formula & system & method & remark & BE(Ru 3d5/2) relative to the Fermi edge with single-line experimental calibration [eV] & Ru 3d5/2 chemical shift referenced to the substrate's own Ru 3d5/2 line [eV] & Ru 3d5/2 BE shift from the substrate line (initial-state part only) [eV] & ΔBE_final(Ru 3d5/2) vs. substrate peak [eV] \\
\hline
Ru(0001), with a quarter layer of O in hcp hollows (2×2) & surface Ru atom (bonded to 9 Ru, and to C of the adsorbate; 1.1 Å below the adsorbate-free surface's top heavy atom) beside reacted GaEt3 (split into C4H10Ga (on Ru) and C2H5 (on Ru)), coverage 0.99 per nm² & r²SCAN ΔSCF on r²SCAN+rVV10 geometries & its lab check passed, but had no case like this; other products may be lower & 279.57 & -0.43 & -0.37 & -0.06 \\